Calculations on monoclinic P21/c Hf$_{0.5}$Zr$_{0.5}$O$_{2}$ with 6.25% cation-site Cr doping and 1.56% of O sites vacant for charge compensation (zero stress, one Hf$_{15}$Zr$_{15}$Cr$_{2}$O$_{63}$ special quasirandom structure (SQS)) with r2SCAN+rVV10 (remark: not checked against measurements) yield a VRH bulk modulus of 196 GPa and an isotropic aggregate shear modulus, (G$_{V}$ + G$_{R}$)/2 of 93 GPa.

With r2SCAN+rVV10, we obtain for ZrO$_{2}$ in the polar orthorhombic Pca2_1 structure with Al replacing 3.12% and Y replacing 3.12% of the cations, charge-balanced by vacancies on 1.56% of the O sites (zero stress, one Zr$_{30}$AlYO$_{63}$ special quasirandom structure (SQS)) (remark: not checked against measurements) a VRH bulk modulus of 200 GPa and an isotropic aggregate shear modulus, (G$_{V}$ + G$_{R}$)/2 of 98 GPa.

Calculations on polar orthorhombic (Pca21) ZrO$_{2}$ with La on 6.25% of the cation sites and H on 3.12% of the anion sites (zero stress, one Zr$_{30}$La$_{2}$O$_{62}$H$_{2}$ special quasirandom structure (SQS)) with r2SCAN+rVV10 (remark: not checked against measurements) yield a VRH bulk modulus of 197 GPa and an isotropic aggregate shear modulus, (G$_{V}$ + G$_{R}$)/2 of 100 GPa.

Calculations on ZrO$_{2}$:Ti (Pca2₁, Ti on 3.12% of cation sites) (zero stress, one Zr$_{31}$TiO$_{64}$ special quasirandom structure (SQS)) with r2SCAN+rVV10 (remark: not checked against measurements) yield a VRH bulk modulus of 199 GPa and an isotropic aggregate shear modulus, (G$_{V}$ + G$_{R}$)/2 of 107 GPa.

With r2SCAN+rVV10, we obtain for tetragonal ZrO$_{2}$:Y,Ta (P42/nmc, 12.5% Y and 12.5% Ta relative to all cations) (zero stress, one Zr$_{24}$Y$_{4}$Ta$_{4}$O$_{64}$ special quasirandom structure (SQS)) (remark: not checked against measurements) a VRH bulk modulus of 196 GPa and an isotropic aggregate shear modulus, (G$_{V}$ + G$_{R}$)/2 of 66 GPa.

Calculations on ZrO$_{2}$:Ba (Pca2₁, 3.12% cation-site substitution, 1.56% of O sites vacant for charge balance) (zero stress, one Zr$_{31}$BaO$_{63}$ special quasirandom structure (SQS)) with LDA (remark: not checked against measurements) yield a VRH bulk modulus of 207 GPa and an isotropic aggregate shear modulus, (G$_{V}$ + G$_{R}$)/2 of 102 GPa.

Calculations on polar orthorhombic (Pca21) HfO2 with Ta on 12.5% of the cation sites and compensating vacancies on 3.12% of the cation sites (stress-free, one quasi-random Hf27Ta4O64 cell) with r2SCAN+rVV10 (remark: not checked against measurements) yield a VRH bulk modulus of 208 GPa and an isotropic aggregate shear modulus, (G$_{V}$ + G$_{R}$)/2 of 113 GPa.

Calculations on Hf$_{0.5}$Zr$_{0.5}$O$_{2}$:Nd (Pca2₁, 18.8% cation-site substitution, 4.69% of O sites vacant for charge balance) (zero stress, one Hf$_{13}$Zr$_{13}$Nd$_{6}$O$_{61}$ special quasirandom structure (SQS)) with r2SCAN+rVV10 (remark: not checked against measurements; the polar phase is strongly distorted) yield a VRH bulk modulus of 193 GPa and an isotropic aggregate shear modulus, (G$_{V}$ + G$_{R}$)/2 of 84 GPa.

Calculations on ZrO$_{2}$ in the polar orthorhombic Pca2_1 structure with La replacing 6.25% and Ga replacing 6.25% of the cations, charge-balanced by vacancies on 3.12% of the O sites (zero stress, one Zr$_{28}$La$_{2}$Ga$_{2}$O$_{62}$ special quasirandom structure (SQS)) with HSE06 (remark: not checked against measurements; the polar phase is strongly distorted) yield a VRH bulk modulus of 172 GPa and an isotropic aggregate shear modulus, (G$_{V}$ + G$_{R}$)/2 of 67 GPa.

With r2SCAN+rVV10, we obtain for P42/nmc-phase ZrO$_{2}$ whose cation sites are 6.25% Pb and whose O sites are 3.12% vacant, the vacancies compensating the dopant (zero stress, one Zr$_{30}$Pb$_{2}$O$_{62}$ special quasirandom structure (SQS)) (remark: not checked against measurements) a VRH bulk modulus of 185 GPa and an isotropic aggregate shear modulus, (G$_{V}$ + G$_{R}$)/2 of 60 GPa.

Calculations on polar orthorhombic (Pca21) ZrO$_{2}$ with Sc on 3.12% of the cation sites and F on 1.56% of the anion sites (zero stress, one Zr$_{31}$ScO$_{63}$F special quasirandom structure (SQS)) with LDA (remark: not checked against measurements) yield a VRH bulk modulus of 223 GPa and an isotropic aggregate shear modulus, (G$_{V}$ + G$_{R}$)/2 of 109 GPa.

Calculations on Hf$_{0.25}$Zr$_{0.75}$O$_{2}$:Sr (Pca2₁, 3.12% cation-site substitution, 1.56% of O sites vacant for charge balance) (zero stress, one Zr$_{24}$Hf$_{7}$SrO$_{63}$ special quasirandom structure (SQS)) with LDA (remark: not checked against measurements) yield a VRH bulk modulus of 216 GPa and an isotropic aggregate shear modulus, (G$_{V}$ + G$_{R}$)/2 of 104 GPa.